DFT results

Crystal & Case & Functional & Remark & Result \\
\hline
wurtzite-phase Al$_{0.67}$Sc$_{0.33}$N(0001) layer between two niobium (111) contacts held at the same potential & 8-cation-plane alloy film, zigzag-chain minority-cation order, Nb (bcc) strained to match, abrupt contacts, single-domain state & RPBE on r2SCAN+rVV10 geometries & the same calculation in r2SCAN+rVV10 missed its lab check; the electrode is strained by up to 5.3%; includes any change in the interface's bonding & change in the interfacial barrier E$_C$ − E$_F$ on ferroelectric switching (P away from minus toward the electrode) 0.22 eV \\
short-circuited Pd(001)/PbZr$_{0.5}$Ti$_{0.5}$O$_3$(001)/Pd(001) capacitor with a tetragonal P4mm film & 16 cation planes thick, ending in (Zr,Ti)O2 below and PbO above, ordered alloy, fcc Pd strained to fit the film, single domain, at the bottom electrode & r2SCAN+rVV10 & this method missed its lab check; sensitive to the k-mesh; sensitive to spin; an interface reacted; includes any change in the interface's bonding & change in the interfacial barrier E$_C$ − E$_F$ on ferroelectric switching (P away from minus toward the electrode) 1.26 eV; λ$_{eff}$ of the electrode/film interface 0.069 Å \\
short-circuited Rh/o-Hf$_{0.5}$Zr$_{0.5}$O$_2$/Rh heterostructure (polar Pca2_1 phase, all layers (111)-oriented) & 6 cation planes thick, ordered alloy, fcc Rh strained to fit the film, abrupt single-domain model, polarization counted from cubic fluorite, with 1/2 O removed for each outermost cation at its top interface, at the bottom electrode & PBEsol on r2SCAN+rVV10 geometries & the same calculation in r2SCAN+rVV10 missed its lab check; includes any change in the interface's bonding & change in the interfacial barrier E$_C$ − E$_F$ on ferroelectric switching (P away from minus toward the electrode) -0.13 eV \\
ferroelectric Pca2_1 Hf$_{0.5}$Zr$_{0.5}$O$_2$(001) film sandwiched between Ti-terminated TiN(111) electrodes under short-circuit conditions & 8 cation planes thick, ordered alloy, rock-salt TiN strained to fit the film, single domain, polarization counted from cubic fluorite, with Al in place of all the outermost cations and 1/2 O removed for each outermost cation at its top interface, at the top electrode & spin-polarized r2SCAN+rVV10 on geometries relaxed without spin & the same calculation in r2SCAN+rVV10 missed its lab check; an interface reacted; includes any change in the interface's bonding & change in the interfacial barrier E$_C$ − E$_F$ on ferroelectric switching (P away from minus toward the electrode) 0.95 eV \\
a shorted capacitor of wurtzite Al0.86B0.14N (0001) between Rh(111) electrodes & 8 cation planes thick, ordered alloy with zigzag chains of the rarer cation, fcc Rh strained to fit the film, abrupt single-domain model & PBEsol on r2SCAN+rVV10 geometries & the same calculation in r2SCAN+rVV10 missed its lab check; includes any change in the interface's bonding & change in the interfacial barrier E$_C$ − E$_F$ on ferroelectric switching (P away from minus toward the electrode) 0.80 eV \\
a shorted capacitor of polar (Pca21) Hf0.5Zr0.5O2 (111) between Ru(0001) electrodes & 6 cation planes thick, ordered alloy, hcp Ru strained to fit the film, abrupt single-domain model, polarization counted from cubic fluorite, with W in place of the metal of the electrode's first plane at its top interface, at the bottom electrode & LDA on r2SCAN+rVV10 geometries & the same calculation in r2SCAN+rVV10 missed its lab check; includes any change in the interface's bonding & change in the interfacial barrier E$_C$ − E$_F$ on ferroelectric switching (P away from minus toward the electrode) -0.26 eV \\
MFM capacitor at V = 0 (film: Pca21 Hf$_{0.5}$Zr$_{0.5}$O$_2$ (001), both electrodes: Mo (110)) & 8 cation planes thick, ordered alloy, bcc Mo strained to fit the film, abrupt single-domain model, polarization counted from cubic fluorite, with 1/6 O added for each outermost cation at its top interface, at the top electrode & RPBE on r2SCAN+rVV10 geometries & the same calculation in r2SCAN+rVV10 missed its lab check; includes any change in the interface's bonding & change in the interfacial barrier E$_C$ − E$_F$ on ferroelectric switching (P away from minus toward the electrode) -0.23 eV \\
a shorted capacitor of polar (Pca21) HfO2 (001) between LaO-ended LaNiO3(001) electrodes & 8 cation planes thick, cubic perovskite LaNiO3 strained to fit the film, abrupt single-domain model, polarization counted from cubic fluorite & r2SCAN+rVV10 & this method missed its lab check; the electrode is strained by up to 6.6%; an electrode reconstructed; includes any change in the interface's bonding & change in the interfacial barrier E$_C$ − E$_F$ on ferroelectric switching (P away from minus toward the electrode) 0.34 eV; λ$_{eff}$ of the electrode/film interface 0.029 Å \\